Crystal	Symmetry	Case	Theory	Result
InGaZnO4	P2/m	N on O's site next to N on O's site, Ga and Zn ordered in rows, charge +3, spin 1/2, on the O site with 2 Ga and 2 Zn at a mean 1.99 Å and the O site with 1 Ga and 3 In at a mean 2.15 Å, about Cs symmetry	DD-PBE0 on HSE06 geometries	integrated spin density summed over all Ga sites 0.05 electrons; integrated spin density summed over all In sites 0.03 electrons; integrated spin density summed over all N sites 0.79 electrons; integrated spin density summed over all O sites 0.09 electrons; integrated spin density summed over all Zn sites 0.03 electrons
wurtzite GaN	P63mc	vacancy of Ga next to a vacancy of N, charge -1, spin 1/2, about C1 symmetry	r2SCAN on HSE06 geometries	integrated spin density summed over all Ga sites -0.02 electrons; integrated spin density summed over all N sites 1.02 electrons
beta-Ga2O3	C2/m	W-for-Ga substitution, net charge +2, electron spin 1/2, host Ga site with 6 bonds to O averaging 2.00 Å, symmetry close to Cs	PBEsol on HSE06 geometries	integrated spin density summed over all Ga sites 0.07 electrons; integrated spin density summed over all O sites 0.23 electrons; integrated spin density summed over all W sites 0.70 electrons